Relaxed structures from a DFT study of Hf on Au's site at the 1/2⟨110⟩ 60° dislocation in Au (Fm-3m)

They can include metastable forms and reference structures, such as a clean host or a free molecule. Learned potentials proposed many of the starting structures, and made any amorphous part.

The defect in the dipole's cell (Au629Hf), relaxed in PBEsol with the first 429 atoms held:
630
Lattice="43.9403 0 -0.7218 1.2405 28.2963 0.7132 0 0 8.6613" pbc="T T T"
Au 36.045 0.956 -0.277
Au 20.598 1.246 -0.286
Au 27.482 3.318 -0.309
Au 32.586 3.256 -0.284
Au 22.343 3.484 -0.265
Au 42.462 10.467 -0.264
Au 44.093 12.923 -0.321
Au 37.706 3.279 -0.156
Au 29.203 5.614 -0.243
Au 34.266 5.583 -0.192
Au 24.117 5.735 -0.234
Au 30.933 7.942 -0.177
Au 25.957 8.037 -0.189
Au 40.888 8.031 -0.162
Au 37.557 10.347 -0.157
Au 39.202 12.779 -0.186
Au 40.848 15.215 -0.201
Au 42.473 17.647 -0.219
Au 41.219 1.049 -0.068
Au 39.33 5.637 -0.109
Au 35.922 7.942 -0.146
Au 42.842 3.41 -0.025
Au 3.418 10.666 0.269
Au 1.867 8.208 0.388
Au 1.799 15.387 0.369
Au 20.11 27.293 0.397
Au 40.818 26.998 0.543
Au 42.774 22.468 0.58
Au 0.494 5.775 0.713
Au 44.384 24.811 0.692
Au 2.457 1.239 0.805
Au 4.097 3.591 0.917
Au 7.662 1.351 1.085
Au 30.035 3.273 1.136
Au 18.012 1.334 1.193
Au 12.848 1.4 1.218
Au 35.143 3.259 1.212
Au 24.919 3.391 1.15
Au 19.751 3.582 1.217
Au 31.735 5.588 1.218
Au 26.666 5.664 1.198
Au 21.545 5.822 1.233
Au 5.761 5.899 1.224
Au 43.357 8.107 1.224
Au 40.011 10.398 1.245
Au 41.647 12.837 1.196
Au 43.294 15.285 1.17
Au 38.634 0.983 1.28
Au 9.334 3.659 1.262
Au 14.542 3.7 1.284
Au 36.798 5.597 1.295
Au 16.305 5.97 1.303
Au 33.429 7.931 1.283
Au 28.44 7.978 1.257
Au 38.409 7.977 1.301
Au 23.492 8.119 1.263
Au 18.646 8.322 1.307
Au 41.597 20.023 1.274
Au 43.805 1.14 1.448
Au 40.27 3.332 1.357
Au 41.872 5.698 1.374
Au 11.007 5.981 1.366
Au 9.122 8.33 1.445
Au 13.89 8.419 1.369
Au 20.42 10.669 1.357
Au 15.572 10.831 1.417
Au 10.721 10.801 1.496
Au 12.356 13.234 1.533
Au 17.24 13.196 1.471
Au 18.917 15.545 1.533
Au 4.005 22.616 1.545
Au 2.067 27.171 1.468
Au 5.866 10.718 1.619
Au 7.485 13.149 1.627
Au 9.132 15.587 1.625
Au 14.023 15.634 1.564
Au 10.79 18.008 1.618
Au 15.715 18.008 1.606
Au 7.477 20.34 1.625
Au 12.456 20.394 1.639
Au 9.081 22.722 1.625
Au 5.604 24.982 1.56
Au 7.237 27.334 1.633
Au 4.296 8.295 1.67
Au 4.246 15.476 1.737
Au 5.88 17.917 1.686
Au 2.531 20.204 1.712
Au 17.445 20.357 1.665
Au 14.144 22.739 1.703
Au 10.732 25.063 1.705
Au 0.971 10.565 1.813
Au 2.598 13.026 1.765
Au 0.98 17.745 1.847
Au 15.841 25.058 1.786
Au 12.407 27.382 1.825
Au 17.54 27.356 1.858
Au 41.772 24.726 1.986
Au 43.414 27.073 2.108
Au 1.488 3.501 2.22
Au 3.093 5.848 2.314
Au 5.052 1.319 2.366
Au 36.045 0.956 2.61
Au 20.598 1.246 2.601
Au 10.262 1.38 2.627
Au 27.482 3.318 2.578
Au 32.586 3.256 2.603
Au 22.343 3.484 2.622
Au 6.723 3.623 2.591
Au 29.203 5.614 2.644
Au 42.462 10.467 2.623
Au 44.093 12.923 2.566
Au 44.024 20.101 2.555
Au 15.429 1.388 2.66
Au 37.706 3.279 2.731
Au 11.938 3.695 2.737
Au 17.148 3.66 2.698
Au 34.266 5.583 2.695
Au 24.117 5.735 2.653
Au 18.942 5.908 2.709
Au 30.933 7.942 2.711
Au 35.922 7.942 2.741
Au 25.957 8.037 2.698
Au 40.888 8.031 2.725
Au 21.054 8.219 2.725
Au 37.557 10.347 2.73
Au 39.202 12.779 2.701
Au 40.848 15.215 2.687
Au 42.473 17.647 2.668
Au 41.219 1.049 2.819
Au 39.33 5.637 2.779
Au 8.383 5.939 2.796
Au 13.651 5.997 2.784
Au 11.514 8.386 2.846
Au 16.263 8.397 2.781
Au 22.843 10.556 2.78
Au 17.998 10.77 2.828
Au 42.842 3.41 2.863
Au 13.146 10.839 2.897
Au 19.678 13.114 2.891
Au 14.798 13.238 2.943
Au 1.439 22.538 2.922
Au 3.031 24.902 2.941
Au 6.713 8.3 2.967
Au 8.297 10.752 2.992
Au 9.92 13.196 3.019
Au 11.576 15.624 3.033
Au 16.472 15.608 2.99
Au 18.173 17.963 3.049
Au 6.548 22.679 3.028
Au 4.653 27.264 2.984
Au 5.044 13.1 3.134
Au 6.69 15.538 3.118
Au 8.333 17.971 3.086
Au 13.252 18.023 3.052
Au 4.998 20.283 3.091
Au 9.963 20.378 3.069
Au 14.952 20.387 3.098
Au 11.613 22.74 3.112
Au 8.168 25.039 3.072
Au 3.418 10.666 3.156
Au 3.428 17.845 3.199
Au 16.676 22.719 3.165
Au 18.393 25.019 3.232
Au 13.289 25.069 3.204
Au 9.827 27.364 3.191
Au 1.867 8.208 3.275
Au 1.799 15.387 3.256
Au 20.11 27.293 3.284
Au 14.975 27.384 3.3
Au 40.818 26.998 3.43
Au 42.774 22.468 3.467
Au 0.494 5.775 3.6
Au 44.384 24.811 3.579
Au 2.457 1.239 3.692
Au 4.097 3.591 3.804
Au 7.662 1.351 3.972
Au 30.035 3.273 4.023
Au 24.919 3.391 4.037
Au 18.012 1.334 4.08
Au 12.848 1.4 4.105
Au 35.143 3.259 4.099
Au 19.751 3.582 4.104
Au 9.334 3.659 4.149
Au 31.735 5.588 4.105
Au 26.666 5.664 4.085
Au 21.545 5.822 4.12
Au 5.761 5.899 4.111
Au 28.44 7.978 4.144
Au 43.357 8.107 4.111
Au 40.011 10.398 4.132
Au 41.647 12.837 4.083
Au 43.294 15.285 4.057
Au 38.634 0.983 4.167
Au 40.27 3.332 4.244
Au 14.542 3.7 4.171
Au 36.798 5.597 4.182
Au 16.305 5.97 4.191
Au 33.429 7.931 4.17
Au 38.409 7.977 4.188
Au 23.492 8.119 4.15
Au 18.646 8.322 4.194
Au 20.42 10.669 4.245
Au 41.597 20.023 4.161
Au 43.805 1.14 4.335
Au 41.872 5.698 4.261
Au 11.007 5.981 4.253
Au 9.122 8.33 4.332
Au 13.89 8.419 4.257
Au 15.572 10.831 4.304
Au 10.721 10.801 4.383
Au 12.356 13.234 4.42
Au 17.24 13.196 4.358
Au 18.917 15.545 4.42
Au 4.005 22.616 4.433
Au 5.604 24.982 4.447
Au 2.067 27.171 4.355
Au 5.866 10.718 4.506
Au 7.485 13.149 4.514
Au 9.132 15.587 4.512
Au 14.023 15.634 4.451
Au 10.79 18.008 4.505
Au 15.715 18.008 4.493
Au 7.477 20.34 4.512
Au 12.456 20.394 4.526
Au 9.081 22.722 4.512
Au 7.237 27.334 4.52
Au 4.296 8.295 4.557
Au 4.246 15.476 4.624
Au 5.88 17.917 4.573
Au 2.531 20.204 4.599
Au 17.445 20.357 4.552
Au 14.144 22.739 4.59
Au 10.732 25.063 4.592
Au 0.971 10.565 4.7
Au 2.598 13.026 4.652
Au 0.98 17.745 4.734
Au 15.841 25.058 4.673
Au 12.407 27.382 4.712
Au 17.54 27.356 4.746
Au 41.772 24.726 4.873
Au 43.414 27.073 4.996
Au 1.488 3.501 5.107
Au 3.093 5.848 5.201
Au 5.052 1.319 5.253
Au 44.024 20.101 5.442
Au 36.045 0.956 5.497
Au 20.598 1.246 5.488
Au 10.262 1.38 5.514
Au 15.429 1.388 5.547
Au 27.482 3.318 5.465
Au 32.586 3.256 5.49
Au 22.343 3.484 5.51
Au 6.723 3.623 5.478
Au 29.203 5.614 5.531
Au 24.117 5.735 5.54
Au 42.462 10.467 5.51
Au 44.093 12.923 5.453
Au 37.706 3.279 5.618
Au 11.938 3.695 5.624
Au 17.148 3.66 5.586
Au 34.266 5.583 5.582
Au 18.942 5.908 5.596
Au 30.933 7.942 5.598
Au 35.922 7.942 5.628
Au 25.957 8.037 5.586
Au 40.888 8.031 5.612
Au 21.054 8.219 5.612
Au 37.557 10.347 5.617
Au 39.202 12.779 5.588
Au 40.848 15.215 5.574
Au 42.473 17.647 5.555
Au 41.219 1.049 5.706
Au 39.33 5.637 5.666
Au 8.383 5.94 5.683
Au 13.651 5.997 5.671
Au 11.514 8.386 5.733
Au 16.263 8.397 5.668
Au 22.843 10.556 5.667
Au 17.998 10.77 5.715
Au 42.842 3.41 5.75
Au 13.145 10.839 5.784
Au 19.678 13.114 5.778
Au 14.798 13.238 5.83
Au 1.439 22.538 5.809
Au 3.031 24.902 5.828
Au 6.713 8.3 5.855
Au 8.297 10.752 5.879
Au 9.92 13.196 5.906
Au 11.576 15.624 5.92
Au 16.472 15.608 5.877
Au 13.252 18.023 5.939
Au 18.173 17.963 5.936
Au 6.548 22.679 5.916
Au 4.653 27.264 5.871
Au 3.418 10.666 6.043
Au 5.044 13.1 6.021
Au 6.69 15.538 6.005
Au 8.333 17.971 5.973
Au 4.998 20.283 5.978
Au 9.963 20.378 5.956
Au 14.952 20.387 5.985
Au 11.613 22.74 5.999
Au 8.168 25.039 5.959
Au 1.799 15.387 6.143
Au 3.428 17.845 6.086
Au 16.676 22.719 6.052
Au 18.393 25.019 6.119
Au 13.289 25.069 6.091
Au 9.827 27.364 6.078
Au 1.867 8.208 6.162
Au 20.11 27.293 6.171
Au 14.975 27.384 6.187
Au 40.818 26.998 6.317
Au 42.774 22.468 6.354
Au 0.494 5.775 6.487
Au 44.384 24.811 6.466
Au 2.457 1.239 6.579
Au 4.097 3.591 6.692
Au 7.662 1.351 6.859
Au 30.035 3.273 6.91
Au 24.919 3.391 6.925
Au 43.294 15.285 6.944
Au 18.012 1.334 6.968
Au 12.848 1.4 6.992
Au 35.143 3.259 6.987
Au 19.751 3.582 6.991
Au 9.334 3.659 7.037
Au 31.735 5.588 6.992
Au 26.666 5.664 6.973
Au 21.545 5.822 7.007
Au 5.761 5.899 6.998
Au 28.44 7.978 7.031
Au 23.492 8.119 7.038
Au 43.357 8.107 6.999
Au 40.011 10.398 7.019
Au 41.647 12.837 6.971
Au 41.597 20.023 7.048
Au 38.634 0.983 7.053
Au 40.27 3.332 7.131
Au 14.542 3.7 7.058
Au 36.798 5.597 7.069
Au 41.872 5.698 7.149
Au 11.007 5.981 7.14
Au 16.305 5.97 7.078
Au 33.429 7.931 7.057
Au 38.409 7.977 7.075
Au 18.646 8.322 7.081
Au 13.89 8.419 7.144
Au 20.42 10.669 7.131
Au 43.805 1.14 7.223
Au 9.122 8.33 7.219
Au 15.572 10.831 7.191
Au 17.24 13.196 7.245
Au 2.067 27.171 7.242
Au 10.721 10.801 7.27
Au 12.356 13.234 7.307
Au 18.917 15.545 7.307
Au 14.023 15.634 7.338
Au 4.005 22.616 7.32
Au 5.604 24.982 7.334
Au 4.296 8.295 7.444
Au 5.866 10.718 7.393
Au 7.485 13.149 7.402
Au 9.132 15.587 7.399
Au 10.79 18.008 7.392
Au 15.715 18.008 7.38
Au 7.477 20.34 7.399
Au 12.456 20.394 7.413
Au 17.445 20.357 7.439
Au 9.081 22.722 7.399
Au 7.237 27.334 7.407
Au 2.598 13.026 7.539
Au 4.246 15.476 7.511
Au 5.88 17.917 7.461
Au 2.531 20.204 7.486
Au 14.144 22.739 7.477
Au 10.732 25.063 7.479
Au 0.971 10.565 7.586
Au 0.98 17.745 7.621
Au 15.841 25.058 7.56
Au 12.407 27.382 7.599
Au 17.54 27.356 7.633
Au 41.772 24.726 7.76
Au 43.414 27.073 7.883
Au 1.488 3.502 7.994
Au 5.052 1.319 8.14
Au 3.093 5.848 8.088
Au 44.024 20.101 8.33
Au 10.262 1.38 8.401
Au 15.429 1.388 8.434
Au 6.723 3.623 8.365
Au 11.938 3.695 8.511
Au 17.148 3.66 8.472
Au 18.942 5.908 8.483
Au 21.054 8.219 8.499
Au 8.383 5.939 8.569
Au 13.651 5.997 8.558
Au 11.514 8.386 8.62
Au 16.263 8.397 8.555
Au 22.843 10.556 8.554
Au 17.998 10.77 8.602
Au 6.713 8.3 8.741
Au 13.146 10.839 8.671
Au 19.678 13.114 8.665
Au 14.798 13.238 8.717
Au 1.439 22.538 8.695
Au 3.031 24.902 8.715
Au 8.297 10.752 8.766
Au 9.92 13.196 8.793
Au 11.576 15.624 8.807
Au 16.472 15.608 8.764
Au 13.252 18.023 8.826
Au 18.173 17.963 8.823
Au 9.963 20.378 8.843
Au 6.548 22.679 8.802
Au 8.168 25.039 8.846
Au 4.653 27.264 8.757
Au 5.044 13.1 8.908
Au 6.69 15.538 8.892
Au 8.333 17.971 8.86
Au 4.998 20.283 8.865
Au 14.952 20.387 8.872
Au 11.613 22.74 8.886
Au 16.676 22.719 8.939
Au 3.428 17.845 8.973
Au 18.393 25.019 9.006
Au 13.289 25.069 8.977
Au 9.827 27.364 8.965
Au 14.975 27.384 9.074
Au 30.899 0.942 -0.38
Au 25.763 1.049 -0.359
Au 32.635 10.303 -0.127
Au 27.718 10.378 -0.125
Au 29.418 12.729 -0.064
Au 34.316 12.691 -0.103
Au 35.973 15.119 -0.089
Au 37.603 17.564 -0.064
Au 24.539 12.892 -0.035
Au 31.092 15.093 -0.014
Au 26.219 15.24 0.035
Au 32.77 17.459 0.028
Au 39.187 20.026 -0.034
Au 21.356 15.451 0.074
Au 27.92 17.624 0.1
Au 23.054 17.789 0.143
Au 34.414 19.922 0.075
Hf 29.678 19.953 0.135
Au 32.086 22.297 0.147
Au 37.474 22.383 0.114
Au 24.845 20.125 0.198
Au 19.932 20.301 0.224
Au 26.893 22.443 0.216
Au 33.891 24.595 0.18
Au 28.707 24.689 0.227
Au 21.752 22.604 0.271
Au 39.138 24.698 0.312
Au 23.522 24.86 0.303
Au 30.441 26.946 0.263
Au 35.596 26.93 0.284
Au 25.267 27.104 0.325
Au 33.466 0.939 1.089
Au 28.335 0.982 1.064
Au 23.18 1.146 1.117
Au 30.172 10.324 1.318
Au 35.1 10.31 1.309
Au 25.276 10.456 1.324
Au 36.76 12.73 1.305
Au 38.408 15.167 1.304
Au 40.028 17.599 1.313
Au 31.865 12.69 1.364
Au 26.977 12.803 1.392
Au 22.11 13.006 1.427
Au 33.537 15.074 1.398
Au 35.186 17.509 1.433
Au 28.654 15.155 1.453
Au 23.788 15.341 1.499
Au 30.33 17.517 1.512
Au 36.792 19.989 1.48
Au 34.833 22.331 1.55
Au 25.48 17.679 1.567
Au 20.618 17.886 1.598
Au 32.05 19.879 1.561
Au 27.27 20.029 1.61
Au 29.502 22.357 1.623
Au 31.306 24.623 1.646
Au 36.52 24.656 1.645
Au 22.4 20.222 1.66
Au 40.104 22.426 1.669
Au 24.312 22.519 1.693
Au 19.21 22.674 1.725
Au 26.105 24.771 1.709
Au 33.02 26.918 1.697
Au 27.855 27.012 1.732
Au 20.95 24.951 1.775
Au 38.201 26.967 1.822
Au 22.684 27.202 1.807
Au 30.902 0.943 2.505
Au 25.758 1.059 2.522
Au 32.636 10.298 2.758
Au 27.717 10.377 2.762
Au 29.417 12.729 2.822
Au 34.316 12.689 2.784
Au 35.975 15.115 2.799
Au 37.605 17.564 2.825
Au 39.198 20.025 2.845
Au 24.541 12.894 2.852
Au 31.096 15.076 2.879
Au 26.219 15.233 2.922
Au 32.761 17.465 2.922
Au 21.355 15.451 2.961
Au 27.896 17.571 2.997
Au 23.053 17.788 3.029
Au 29.664 19.944 3.003
Au 34.433 19.922 2.978
Au 32.223 22.331 3.033
Au 37.483 22.385 2.999
Au 24.83 20.125 3.095
Au 19.921 20.299 3.105
Au 26.898 22.443 3.106
Au 33.926 24.626 3.066
Au 28.7 24.701 3.126
Au 30.442 26.948 3.149
Au 21.75 22.604 3.159
Au 39.144 24.7 3.199
Au 23.519 24.863 3.189
Au 35.604 26.94 3.171
Au 25.264 27.107 3.211
Au 33.467 0.942 3.978
Au 28.337 0.979 3.952
Au 23.18 1.148 4.005
Au 30.171 10.323 4.204
Au 35.1 10.309 4.196
Au 25.274 10.454 4.211
Au 36.761 12.728 4.192
Au 38.409 15.166 4.191
Au 40.032 17.6 4.2
Au 31.869 12.673 4.253
Au 26.976 12.798 4.281
Au 22.11 13.005 4.314
Au 28.658 15.142 4.344
Au 33.536 15.076 4.285
Au 35.183 17.507 4.318
Au 23.787 15.34 4.386
Au 30.331 17.507 4.399
Au 32.035 19.902 4.442
Au 36.824 19.988 4.365
Au 34.866 22.342 4.44
Au 25.473 17.682 4.456
Au 20.62 17.885 4.487
Au 27.265 20.03 4.498
Au 22.369 20.22 4.546
Au 29.548 22.376 4.506
Au 31.317 24.631 4.528
Au 36.535 24.664 4.533
Au 40.11 22.425 4.557
Au 24.31 22.522 4.577
Au 19.205 22.672 4.612
Au 26.105 24.777 4.594
Au 33.022 26.923 4.587
Au 27.842 27.039 4.618
Au 20.949 24.951 4.662
Au 38.206 26.969 4.71
Au 22.684 27.203 4.695
Au 30.902 0.942 5.395
Au 25.759 1.057 5.42
Au 27.717 10.376 5.65
Au 32.637 10.295 5.651
Au 29.417 12.726 5.712
Au 34.316 12.691 5.671
Au 24.541 12.895 5.739
Au 35.975 15.116 5.686
Au 37.605 17.565 5.709
Au 39.199 20.028 5.747
Au 31.095 15.086 5.758
Au 26.219 15.235 5.809
Au 21.356 15.45 5.848
Au 32.758 17.474 5.804
Au 34.43 19.923 5.833
Au 27.899 17.572 5.863
Au 23.053 17.789 5.92
Au 29.656 19.955 5.936
Au 32.226 22.334 5.91
Au 37.482 22.386 5.888
Au 24.825 20.124 5.959
Au 19.922 20.3 6.004
Au 26.889 22.447 5.977
Au 21.75 22.604 6.044
Au 33.929 24.627 5.956
Au 28.698 24.707 5.987
Au 30.442 26.947 6.04
Au 39.142 24.7 6.088
Au 23.52 24.862 6.077
Au 35.605 26.94 6.06
Au 25.264 27.105 6.099
Au 28.334 0.981 6.839
Au 33.466 0.938 6.866
Au 23.181 1.145 6.892
Au 30.172 10.323 7.092
Au 35.1 10.311 7.083
Au 25.275 10.455 7.098
Au 31.865 12.691 7.137
Au 36.76 12.73 7.08
Au 38.409 15.167 7.078
Au 40.029 17.6 7.088
Au 26.976 12.803 7.169
Au 22.11 13.006 7.2
Au 33.536 15.077 7.169
Au 28.654 15.152 7.233
Au 35.185 17.511 7.202
Au 23.789 15.342 7.274
Au 30.328 17.526 7.291
Au 25.483 17.682 7.343
Au 32.046 19.894 7.322
Au 36.792 19.99 7.252
Au 34.836 22.333 7.332
Au 20.618 17.886 7.375
Au 27.265 20.041 7.383
Au 22.399 20.221 7.434
Au 29.493 22.364 7.386
Au 40.104 22.424 7.444
Au 31.305 24.621 7.409
Au 36.52 24.656 7.423
Au 24.31 22.519 7.465
Au 19.209 22.674 7.499
Au 26.104 24.77 7.484
Au 20.951 24.951 7.549
Au 33.02 26.916 7.477
Au 27.854 27.011 7.505
Au 38.2 26.967 7.598
Au 22.684 27.201 7.582
